Calculated properties

In4AlP3Sb2 [No. 44]; r²SCAN; hole effective mass mh* harmonically averaged over directions 0.122 m_e
Ag2AlGaS4 [I-4]; GGA-PBEsol; hole effective mass mh* harmonically averaged over directions 0.523 m_e; Hill shear modulus 21.49 GPa; Young's modulus (Voigt–Reuss–Hill average) 58.75 GPa; elastic stiffness constant C11 94.73 GPa; elastic stiffness constant C12 65.71 GPa
Rb2Sb2STe2Se [P1]; DFT-LDA (remark: doubtful); hole effective mass mh* harmonically averaged over directions 0.718 m_e
CoAsO4 [C2/m]; LDA+U (remark: doubtful); hole effective mass mh* harmonically averaged over directions 2.802 m_e
BaBeSbH [No. 156]; r2SCAN+D4; hole effective mass mh* harmonically averaged over directions 0.521 m_e
Na2BaSrP2 [No. 115]; N12; hole effective mass mh* harmonically averaged over directions 1.197 m_e; Hill shear modulus 14.31 GPa; Young's modulus (Voigt–Reuss–Hill average) 37.41 GPa; elastic stiffness constant C11 52.05 GPa; elastic stiffness constant C12 28.45 GPa
PtSnSe [Pca21]; mBJ; hole effective mass mh* harmonically averaged over directions 0.341 m_e
MgHgZn2O4 [No. 25]; r²SCAN (remark: doubtful); hole effective mass mh* harmonically averaged over directions 1.796 m_e
LaYCN2O2 [No. 156]; HISS+SOC (remark: doubtful); hole effective mass mh* harmonically averaged over directions 5.849 m_e
Ga7P5As2 [No. 160]; SCAN+rVV10; hole effective mass mh* harmonically averaged over directions 0.221 m_e
SrTiN2 [No. 122]; WC; hole effective mass mh* harmonically averaged over directions 1.236 m_e
Ag2CdSiS2Se2 [No. 42]; r²SCAN; hole effective mass mh* harmonically averaged over directions 0.718 m_e
Mg2Cd2Zn2Se3S3 [No. 1]; DFT-LDA; hole effective mass mh* harmonically averaged over directions 0.348 m_e; ΔE_mix vs. Cm MgCdZnSe3 and Cm MgCdZnS3 1.794 meV per atom
ZnPSe2S [P-1]; rVV10 (remark: doubtful); hole effective mass mh* harmonically averaged over directions 0.672 m_e
BeHg3Te3S [R3m]; optB88-vdW (remark: doubtful: the gap is so narrow that the bands may be inverted); hole effective mass mh* harmonically averaged over directions 0.089 m_e
zinc silicate [No. 65]; r2SCAN-L (remark: doubtful); hole effective mass mh* harmonically averaged over directions 1.838 m_e
K2HgBr3Cl [No. 8]; r²SCAN (remark: doubtful); hole effective mass mh* harmonically averaged over directions 1.408 m_e
Rb2BeO2 [Ibam]; GGA-PBEsol; hole effective mass mh* harmonically averaged over directions 2.576 m_e; Hill shear modulus 13.29 GPa; Young's modulus (Voigt–Reuss–Hill average) 34.33 GPa; Poisson's ratio (Hill) 0.292; longitudinal acoustic velocity (polycrystalline average) 3.290 km/s
GaAl3AsP2Sb [Cm]; GGA-PBEsol; hole effective mass mh* harmonically averaged over directions 0.226 m_e; Hill shear modulus 39.62 GPa; Young's modulus (Voigt–Reuss–Hill average) 100.5 GPa; highest zone-center phonon frequency of the computed cell 401.3 cm⁻¹; ΔE_mix vs. R3m GaAl3P3Sb and R3m GaAl3As3Sb 2.596 meV per atom; Poisson's ratio (Hill) 0.268
Fr2K2OI2 [No. 139]; r²SCAN (remark: doubtful); hole effective mass mh* harmonically averaged over directions 2.390 m_e
Lu2Y2GaN5 [No. 166]; r²SCAN; hole effective mass mh* harmonically averaged over directions 0.495 m_e
SrZnAl2O5 [C2]; r²SCAN; hole effective mass mh* harmonically averaged over directions 2.081 m_e
CsYCdI6 [P312]; HSE (remark: doubtful); hole effective mass mh* harmonically averaged over directions 2.189 m_e
Au2ZnCl4 [No. 121]; GGA-PBEsol (remark: doubtful); hole effective mass mh* harmonically averaged over directions 3.640 m_e
GaRhF6 [No. 148]; WC (remark: doubtful); hole effective mass mh* harmonically averaged over directions 6.350 m_e
CuH4WNS4 [No. 82]; rVV10; hole effective mass mh* harmonically averaged over directions 2.555 m_e
Lu2Hf2O5Se2 [No. 139]; DFT-LDA; hole effective mass mh* harmonically averaged over directions 0.447 m_e
CsZnAs [No. 12]; mBJ (remark: doubtful); hole effective mass mh* harmonically averaged over directions 0.401 m_e
Mg2Zn3CdS2Se4 [P1]; r2SCAN+SOC; hole effective mass mh* harmonically averaged over directions 0.455 m_e
Zr3Si4C7 [No. 160]; GGA-PBEsol; hole effective mass mh* harmonically averaged over directions 1.514 m_e
AlB4N5 [No. 160]; PBEsol+D4; hole effective mass mh* harmonically averaged over directions 0.978 m_e
In3GaP3Sb [R3m]; r2SCAN+SOC (remark: doubtful: the gap is so narrow that the bands may be inverted); hole effective mass mh* harmonically averaged over directions 0.101 m_e